SevenNet-0 (machine-learned potential) gives orthorhombic TaScPb2O6 (#25) (remark: doubtful: it includes the strain energy of another functional's geometry) a formation energy of -2.38 eV atom⁻¹.
DFT (PBEsol) predicts that orthorhombic Mo3Nb (#65) has a D_calc of 9.995 g/cm3, a mean nearest-neighbour distance of 2.702 Å, an a of 3.160 Å, a lattice parameter b of 4.480 Å, a c-axis length of 8.938 Å and an average first-shell bond length around the Mo site of 2.875 Å.
DFT (PBE) predicts that tetragonal NiLaBN (#129) (+2.4% biaxial strain in the (110) plane) has a DOS within ~0.2 eV of E_F of 0.452 states/eV per atom.
PBE+D3(BJ) predicts that hexagonal MoSSe (#186) (-0.8% uniaxial strain along [1-100]) has an average lateral strain of 0.146 %.